Task: estimate the GW (G0W0 from r2SCAN) result for Ga2S3 (Imm2) (-0.5% biaxial strain in the (001) plane).
Answer: calculated band gap Eg 3.07 eV
As measured, unstrained Ga2S3 (Cc) has a band gap of 3.2 eV.

Task: estimate the PBEsol+U result for tetragonal zinc aluminum selenide (ZnAl2Se4) (I-42m, no. 121).
Answer: calculated band gap Eg 2.07 eV
In the lab, ZnAl2Se4 (I-4) shows a band gap of 3.5 eV (single crystal, 298 K).

Q: What does vdW-DF-C09 give for orthorhombic ordered Sc0.8Al0.2N (Immm, no. 71)?
A: The calculated band gap Eg is 0.15 eV.

Task: estimate the optB88-vdW result for IrAgSn4 (P4/mmm).
Answer: calculated band gap Eg 0.00 eV

Q: What does HSE06 give for rhombohedral zirconium indium carbide (Zr2InC) (R-3m, no. 166)?
A: The calculated band gap Eg is 0.00 eV.

Task: estimate the HSE06 result for α-Zn2V2O7.
Answer: calculated band gap Eg 4.04 eV

Task: estimate the HSE06 result for tetragonal Mg2AuIn intermetallic (P4/mmm, no. 123).
Answer: calculated band gap Eg 0.00 eV

Q: What does HSE06 give for orthorhombic La2Br4ICl (Amm2, no. 38) (P = 4 GPa)?
A: The calculated band gap Eg is 3.20 eV.

Task: estimate the HSE12s result for hexagonal hafnium telluride (HfTe) (P-6m2, no. 187) (P = 2 GPa).
Answer: calculated band gap Eg 0.00 eV

Q: What does SCAN+rVV10 give for ZrVAs (Fmmm)?
A: The calculated band gap Eg is 0.00 eV.

Q: What does DD-PBE0 give for rhombohedral BiFeO3 (R3c, no. 161) (uniaxial strain ∥ [0001]: -1%)?
A: The calculated band gap Eg is 2.02 eV.

Q: What does revTPSS give for tetragonal ordered Mg0.8Zn0.2O (I4/mmm, no. 139)?
A: The calculated band gap Eg is 2.82 eV.